First-principles data

Q: What does r²SCAN+rVV10 give for BiSbCl4 [I4]?
A: The V/N is 28.2 Å3/atom.

Q: What does r2SCAN meta-GGA give for hexagonal Ba₃K₃SbP₂ [P6̄2m]?
A: The electronic contribution to the dielectric constant is 7.24.

Q: What does HSE06 hybrid DFT give for rhombohedral PbSnB₂O₆ [R3̄]?
A: The computed VBM–CBM gap is 4.91 eV.

Q: What does r2SCAN meta-GGA give for ScOF [R-3m]?
A: The magnetization M is 0.00 μB per atom.

Q: What does r2SCAN meta-GGA give for orthorhombic Pt₃Ca₂Si₅ [Ibam]?
A: The formation energy per atom is -0.88 eV atom⁻¹.

Task: estimate the r²SCAN+rVV10 result for tetragonal OsRuGe₃ [P4̄c2] (remark: without LO-TO splitting).
Answer: highest optical phonon frequency at Γ 327 cm^-1

Task: estimate the an optimally tuned hybrid (PBE-based, with a spin-orbit correction) result for cubic ScAgS₂ [Fd3̄m].
Answer: computed difference between the minimum direct gap and the fundamental gap with the optimally tuned hybrid functional 0.38 eV

Task: estimate the r2SCAN meta-GGA result for tetragonal NiLa₃N₃ [P4/mmm].
Answer: energy relative to competing phases 7 meV atom⁻¹ and DOS at the Fermi level 0.27 per eV per atom

Q: What does r²SCAN+rVV10 give for ReAlSi [I4mm]?
A: The V/N is 13.4 Å3/atom.

Q: What does HSE06 hybrid DFT give for Li2MgSiO4 [I-4]?
A: The computed E_g (direct) is 7.33 eV, the D_calc is 2.63 g/cm3 and the energy relative to competing phases is 26 meV atom⁻¹.

Task: estimate the r2SCAN meta-GGA result for HgReO4 [P-1].
Answer: formation energy per atom -1.43 eV atom⁻¹

Q: What does r2SCAN meta-GGA give for SnGeS3 [Cc]?
A: The electronic contribution to the dielectric constant is 6.05.

Q: What does r²SCAN+rVV10 give for SnP2Se6 [Fdd2] (remark: without LO-TO splitting)?
A: The highest optical phonon frequency at Γ is 495 cm^-1.

Task: estimate the HSE06 hybrid DFT result for Tl2SeO3 [P-3].
Answer: computed E_g (direct) 3.37 eV

Task: estimate the PET-OMAD, anharmonic (SCPH), static frequency at 300 K (on a structure that the potential relaxed and DFT didn't) result for rhombohedral SnPb₂GeTe₄ [R3̄m] (temperature: 300).
Answer: lowest static optical phonon frequency at Γ (SCPH, ML potential, 300 K) 39 cm^-1

Task: estimate the r²SCAN, averaged at 300 K result for trigonal GeSiBr [P3̄m1].
Answer: ⟨m_h*⟩ 0.57 mₑ